{"compound": "triclinic CuIn3Al8Sb12", "space_group": "P1", "method": "HSE06", "computed band gap [eV]": 0.0}